Simulation summary

crystal, case, method, remark, result
bare Ru(0001) slab, "reaction [C2H5O]* + RuCp2 → C5H5* + [C2H5O]Ru(C5H5) (RuCp2 = bis(cyclopentadienyl)ruthenium) at a full inhibitor layer of ethanol (bound by EtOH → C2H5O* + ½ H2; 5.7 per nm²), in-plane cell area 1.57 nm²", rev-vdW-DF2//r²SCAN+rVV10, not checked against measurements, reaction energy (from the separated reactants to the separated products) 1.51 eV
reaction MoCpN* → MoN* + (Cp)* on Mo(110), -, r²SCAN+rVV10//rev-vdW-DF2, this method puts whole depositions too far uphill, reaction energy (each species adsorbed separately) 0.32 eV